Compound  Symmetry  System  Theory  Remark  Photon energy at which absorption reaches 1 per μm [eV]
monoclinic TaS₂Cl₂  C2/m  gap: HSE06, wavelength: 589, thickness: 500  r2SCAN+rVV10 with independent particles and HSE06's gap, where absorption reaches 1 per μm  0.40 eV above the gap  2.65
Li2CaO2  P-3m1  gap: G0W0, wavelength: 193, thickness: 500  r2SCAN with independent particles and G0W0's gap, where absorption reaches 1 per μm  -  7.74
tetragonal YLiF₄  -  gap: HSE06, wavelength: 589, thickness: 500  r2SCAN with independent particles and HSE06's gap, where absorption reaches 1 per μm  -  10.35
orthorhombic BeZnO₂  Pna2₁  gap: HSE06, wavelength: 589, thickness: 500  r2SCAN with independent particles and HSE06's gap, where absorption reaches 1 per μm  -  4.80
rhombohedral MoTeO₆  R3̄  gap: HSE06, wavelength: 589, thickness: 500  r2SCAN+U with independent particles and HSE06's gap, where absorption reaches 1 per μm  by direct transitions alone, 0.51 eV above the indirect gap  3.39
rhombohedral Cd₃MgCl₈  R3̄m  gap: HSE06, wavelength: 589, thickness: 500  r2SCAN+rVV10 with independent particles and HSE06's gap, where absorption reaches 1 per μm  -  5.35
monoclinic Na₃Al₂P₃O₁₂  C2/c  gap: G0W0, wavelength: 193, thickness: 500  r2SCAN with independent particles and G0W0's gap, where absorption reaches 1 per μm  1.38 eV above the gap  10.33
rhombohedral MgBiLiCl₆  R3  gap: HSE06, wavelength: 589, thickness: 500  r2SCAN+rVV10 with independent particles and HSE06's gap, where absorption reaches 1 per μm  by direct transitions alone, 0.03 eV above the indirect gap  4.68
vacancy-ordered double perovskite Cs2SnBr6  Fm-3m  gap: HSE06, wavelength: 589, thickness: 500  r2SCAN+rVV10 with independent particles and HSE06's gap, where absorption reaches 1 per μm  -  2.77